Formula	Symmetry	Method	Formation energy [eV per atom]
Pu$_{2}$LiK$_{3}$S$_{6}$	C2/m	r2SCAN+rVV10	-1.72
Ga$_{6}$Cu$_{3}$Y$_{2}$	P$\bar{6}$2m	DFT (r2SCAN)	-0.45